Computed values

## Pt in the symmetric tilt Σ3(112)/[1-10] GB of fcc Cu, replacing the most tightly squeezed copper atom, one solute atom for every 0.63 nm²
r2SCAN results
remark: this method missed its lab check
dopant or impurity segregation energy, bulk Cu substitutional site as zero (negative if trapped): 0.18 eV